Computed values

| crystal | symmetry | method | result |
|---|---|---|---|
| La4N2Te3 | C2/m, monoclinic | r2SCAN+rVV10 | average second-order on-site IFC of La atoms 142 N/m; average second-order on-site IFC of N atoms 139 N/m; average second-order on-site IFC of Te atoms 72 N/m |
| Sn2TeAt2 | R-3m, rhombohedral | r2SCAN+rVV10 | average second-order on-site IFC of Sn atoms 43 N/m; average second-order on-site IFC of Te atoms 61 N/m; average second-order on-site IFC of At atoms 38 N/m |
| Ba6Te3SeS2 | C2/m | r2SCAN+rVV10 | average second-order on-site IFC of Ba atoms 64 N/m; average second-order on-site IFC of Te atoms 63 N/m; average second-order on-site IFC of Se atoms 57 N/m; average second-order on-site IFC of S atoms 50 N/m |
| Y2GeSe4 | Fd-3m | r2SCAN+rVV10 | average second-order on-site IFC of Y atoms 117 N/m; average second-order on-site IFC of Ge atoms 81 N/m; average second-order on-site IFC of Se atoms 84 N/m |